Formula; Case; Functional; Distance from the arsenic centre to a ligand hydrogen atom [Å]; Distance between As and Si [Å]; Bond angle ∠(H–As–Si) [degrees]
gaseous AsH(SiH3)⁻; singlet, anion of: hydrido(silyl)arsenic; ωB97X-D3(BJ); 1.532; 2.282; 92